| Compound | Space group | Theory | Remark | Result |
|---|---|---|---|---|
| triclinic indium vanadium molybdenum sulfide (In2V3Mo6S18) | P-1 | r2SCAN | - | largest atom-resolved magnetic moment 1.20 μB; μ_0M_s 0.02 T; unsigned degree of spin polarisation at E_F 38 % |
| triclinic CoWO3(BO3) | P1 | r2SCAN+U | the magnetic order is undecided | largest atom-resolved magnetic moment 3.01 μB; μ_0M_s 0.00 T |